Computed values

With r²SCAN+U, we obtain for Ni14GdO16 (space group No. 123) a net magnetic moment of 0.2 μB/atom.
With DFT (r2SCAN), we obtain for CsGeBi (space group P21/c) (no spin) a calculated least direct gap of 1.59 eV.
With r²SCAN+rVV10, we obtain for ZnAg2SiS4 (space group No. 7) a formation energy of -0.6 eV/atom.
With Boltzmann equation in PET-MAD, on a structure that the potential relaxed and DFT didn't, we obtain for V2O5 (space group No. 11) (temperature: 300) a mean lattice thermal conductivity at 300 K by the Boltzmann equation in a learned potential of 4.36 W/(m K), a lattice thermal conductivity in its best direction at 300 K by the Boltzmann equation in a learned potential of 7.44 W/(m K), a mean lattice thermal conductivity with one isotope of each element at 300 K by the Boltzmann equation in a learned potential of 4.37 W/(m K), a mean width of the phonons, as a share of their frequency, at 300 K by the Boltzmann equation in a learned potential of 3.50 %, a share of the lattice thermal conductivity that is tunnelling between modes at 300 K by the Boltzmann equation in a learned potential of 12.00 % and a share of the heat-carrying phonons' scattering that is by four-phonon collisions at 300 K by the Boltzmann equation in a learned potential of 7.0 %. Experimentally, V2O5 (Pmmn) has a thermal conductivity of 4.4 W/(m K) (298 K).